Within r²SCAN, orthorhombic NiSnSb2 (Immm) is found to have a shear modulus of 36 GPa and a Young's modulus of 93 GPa. Mn4Rh2AlGe (I4mm) was studied in r²SCAN, where its shear modulus equals 59 GPa and its Young's modulus equals 151 GPa. Within r²SCAN, cubic rhenium dinitride (ReN2) (Fd-3m) is found to have a shear modulus of 22 GPa and a Young's modulus of 62 GPa. Within r²SCAN, anti-K2NiF4-type Ca4Sb2O is found to have a shear modulus of 37 GPa and a Young's modulus of 90 GPa. cubic BaBe12Zn (Fm-3c) was studied in r²SCAN, where its shear modulus equals 87.5 GPa and its Young's modulus equals 198 GPa. monoclinic MgZn3O4 (Cm) was studied in r²SCAN, where its shear modulus equals 44 GPa and its Young's modulus equals 120 GPa. monoclinic Mn3Ti8N12 (C2/m) was studied in PBEsol, where its shear modulus equals 169 GPa and its Young's modulus equals 416 GPa. Within r²SCAN, Hf4Ta3 (P6/mmm) is found to have a shear modulus of 19 GPa and a Young's modulus of 55 GPa. Within r²SCAN, cubic Fe3Ni (Pm-3n) is found to have a shear modulus of 103 GPa and a Young's modulus of 261 GPa. Within r²SCAN, Mn3Co (P42/mnm) is found to have a shear modulus of 67 GPa and a Young's modulus of 167 GPa. Within r²SCAN, tetragonal strontium manganate(VI) (SrMnO4) (I41/a) is found to have a shear modulus of 30 GPa and a Young's modulus of 80 GPa. triclinic La4NiMn3O12 (P-1) was studied in r2SCAN+U, where its shear modulus equals 81 GPa and its Young's modulus equals 208 GPa. Within r²SCAN, hexagonal Ti2V4Mo3C9 (P-6m2) is found to have a shear modulus of 226 GPa and a Young's modulus of 545 GPa. Within r2SCAN+rVV10, orthorhombic GeSeS (I212121) is found to have a shear modulus of 16 GPa and a Young's modulus of 39 GPa. hexagonal dicalcium silicide (Ca2Si) (P-62m) was studied in r²SCAN, where its shear modulus equals 28 GPa and its Young's modulus equals 68 GPa. tetragonal Sc2ZrCoPd8 (P4/mmm) was studied in r²SCAN, where its shear modulus equals 74 GPa and its Young's modulus equals 192 GPa. hexagonal V5Os3B12 (P-6m2) was studied in r²SCAN, where its shear modulus equals 236 GPa and its Young's modulus equals 564 GPa. rhombohedral CuTaO3 (R-3c) was studied in r2SCAN+U+rVV10, where its shear modulus equals 84.3 GPa and its Young's modulus equals 225 GPa. tetragonal Pb9TiO11 (P4) was studied in r2SCAN+rVV10, where its shear modulus equals 20 GPa and its Young's modulus equals 49 GPa. Within r2SCAN+rVV10, monoclinic tritin tetroxide (Sn3O4) (C2/m) is found to have a shear modulus of 31 GPa and a Young's modulus of 74 GPa. orthorhombic potassium cyanide (Pmmn) was studied in r²SCAN, where its shear modulus equals 6 GPa and its Young's modulus equals 16 GPa. tetragonal NbFe12Co3Be32 (I-4m2) was studied in r²SCAN, where its shear modulus equals 149 GPa and its Young's modulus equals 338 GPa. TiFeSi (Pnma) was studied in PBEsol, where its shear modulus equals 98 GPa and its Young's modulus equals 252 GPa. orthorhombic manganese dioxide (MnO2) (Pbcn) was studied in r2SCAN+U, where its shear modulus equals 145 GPa and its Young's modulus equals 359 GPa.